When Zr3NbN4 (Pmm2) is calculated with r²SCAN, the electron-phonon coupling constant λ is 0.562 and the electrons' mean free path at 300 K is 4.767 nm.
We ran r²SCAN on NaTl-type lithium aluminide and found that its electron-phonon coupling constant λ is 0.230 and its electrons' mean free path at 300 K is 13.73 nm.
When NbW3Si8 (Pmmm) is calculated with r²SCAN, the electron-phonon coupling constant λ is 0.224 and the electrons' mean free path at 300 K is 11.47 nm.
When lanthanum monogermanide (LaGe) (Pnma) is calculated with r²SCAN, the electron-phonon coupling constant λ is 0.593 and the electrons' mean free path at 300 K is 2.705 nm.